First-principles data

gaseous SiMe3 by ωB97M-V//PBE0-D3(BJ) -> spin multiplicity of the ground state 2
a 3-atom Pt cluster on Si(111), with one H on each top Si atom, lowest form found, including any reaction with the surface by GGA-PBEsol (remark: the same calculation in r2SCAN+rVV10 missed its lab check; it reacts with the surface, and a lower structure may well be missing) -> energy per atom to break the cluster up completely into isolated adatoms on the surface 0.26 eV, excess energy per atom relative to the bulk metal 0.90 eV